{"compound": "a-SiO2 (4.1 OH/nm²)", "system": "(2,4-dimethylpentadienyl)(ethylcyclopentadienyl)ruthenium adsorbed on a full inhibitor layer of (dimethylamino)trimethylsilane (bound by SiMe3(NMe2) + H* → SiC3H9* + C2H7N; 2.8 per nm²), less one molecule per cell,, surface cell area 1.45 nm²", "method": "optB88-vdW//r²SCAN+rVV10", "remark": "not checked against measurements; one patch of a glass that a learned potential made; the slab has a lower form", "molecular adsorption energy (negative if bound) [eV]": -1.05}
{"compound": "H/Ru(0001) (θ = 1 ML, fcc hollows)", "system": "HfCl4 adsorbed, surface cell area 1.01 nm²", "method": "RPBE//r²SCAN+rVV10", "remark": "not checked against measurements", "molecular adsorption energy (negative if bound) [eV]": 0.27}
{"compound": "a-Si3N4 surface bearing 4.3 NH2 groups and 4.3 NH groups per nm²", "system": "WF6 adsorbed, surface cell area 1.16 nm²", "method": "optB88-vdW//r²SCAN+rVV10", "remark": "not checked against measurements; one patch of a glass that a learned potential made; the adsorbed molecule has a nearly broken bond; the slab has a lower form", "molecular adsorption energy (negative if bound) [eV]": -1.21}
{"compound": "bare W(110)", "system": "H2O adsorbed on a full inhibitor layer of hexafluoroacetylacetone (enol) (bound by Hhfac → C5HO2F6* + ½ H2; 2.0 per nm²), 1.48 nm² cell", "method": "optB88-vdW//r²SCAN+rVV10", "remark": "r2SCAN+rVV10 missed its lab check on layers' densities and losses", "molecular adsorption energy (negative if bound) [eV]": -1.03}